Simulation summary

Calculations on TaOSe (space group P2₁/c) with r2SCAN+rVV10 yield a conduction-band effective mass of 0.46 m₀.